Simulation summary

Al2In3Ga3N8 in P3m1
functional: PET-OMAD-S (machine-learned potential)
direction-averaged lattice contribution to the thermal conductivity at room temperature: 50.64 W m-1 K-1
κ_lat ⊥ c at room temperature: 65.45 W m-1 K-1
lattice thermal conductivity parallel to c (300 K): 21.03 W m-1 K-1
lattice thermal conductivity (κ_xx + κ_yy + κ_zz)/3 at room temperature with one isotope per element: 53.03 W m-1 K-1

Al2BP3 in No. 156
functional: PET-OMat-S (machine-learned potential)
direction-averaged lattice contribution to the thermal conductivity at room temperature: 27.92 W m-1 K-1
κ_lat ⊥ c at room temperature: 26.96 W m-1 K-1
lattice thermal conductivity parallel to c (300 K): 29.84 W m-1 K-1
lattice thermal conductivity (κ_xx + κ_yy + κ_zz)/3 at room temperature with one isotope per element: 28.02 W m-1 K-1

Cd3Se2Te in I-4m2
functional: PET-OMat-S+D3(BJ) (machine-learned potential)
direction-averaged lattice contribution to the thermal conductivity at room temperature: 3.474 W m-1 K-1
κ_lat ⊥ c at room temperature: 3.887 W m-1 K-1
lattice thermal conductivity (κ_xx + κ_yy + κ_zz)/3 at room temperature with one isotope per element: 3.519 W m-1 K-1

ordered Sr0.5Ca0.5O in No. 123, 1 + 1 superlattice
functional: PET-MAD-S 1.6 (machine-learned potential)
direction-averaged lattice contribution to the thermal conductivity at room temperature: 6.634 W m-1 K-1
κ_lat ⊥ c at room temperature: 7.101 W m-1 K-1
lattice thermal conductivity parallel to c (300 K): 5.700 W m-1 K-1
lattice thermal conductivity (κ_xx + κ_yy + κ_zz)/3 at room temperature with one isotope per element: 6.658 W m-1 K-1

AlN (aluminum nitride) in No. 216, at 6 GPa
functional: DFT (r2SCAN)
direction-averaged lattice contribution to the thermal conductivity at room temperature: 362.9 W m-1 K-1
lattice thermal conductivity (κ_xx + κ_yy + κ_zz)/3 at room temperature with one isotope per element: 363.7 W m-1 K-1
measured: AlN (P63mc) at ambient pressure: thermal conductivity = 170 W/(m K) (packaging material)

zinc blende ZnSe in No. 216
functional: PET-OMAD-S+D3(BJ) (machine-learned potential)
direction-averaged lattice contribution to the thermal conductivity at room temperature: 21.70 W m-1 K-1
lattice thermal conductivity (κ_xx + κ_yy + κ_zz)/3 at room temperature with one isotope per element: 22.97 W m-1 K-1
measured: thermal conductivity = 0.19 W/(cm K) (300 K, lattice part)

Al2GaP3 in No. 156, at 1 GPa
functional: PET-MAD-S 1.6 (machine-learned potential)
direction-averaged lattice contribution to the thermal conductivity at room temperature: 53.02 W m-1 K-1
κ_lat ⊥ c at room temperature: 60.10 W m-1 K-1
lattice thermal conductivity parallel to c (300 K): 38.85 W m-1 K-1
lattice thermal conductivity (κ_xx + κ_yy + κ_zz)/3 at room temperature with one isotope per element: 54.34 W m-1 K-1

chalcopyrite BeSnAs2 in I-42d
functional: PET-OMAD-S (machine-learned potential)
direction-averaged lattice contribution to the thermal conductivity at room temperature: 21.09 W m-1 K-1
κ_lat ⊥ c at room temperature: 22.11 W m-1 K-1
lattice thermal conductivity parallel to c (300 K): 19.03 W m-1 K-1
lattice thermal conductivity (κ_xx + κ_yy + κ_zz)/3 at room temperature with one isotope per element: 22.00 W m-1 K-1